DFT results

DD-PBE0 on HSE06 geometries run on 4H-SiC, Mg_Si-Ti_Si, kk configuration on the Si sublattice in 4H, -1 charge state, total spin 1/2, near-C1 symmetry finished: summed spin population Σρ(C) = 0.87 electrons, summed spin population Σρ(Mg) = 0.05 electrons, summed spin population Σρ(Si) = 0.04 electrons, summed spin population Σρ(Ti) = 0.04 electrons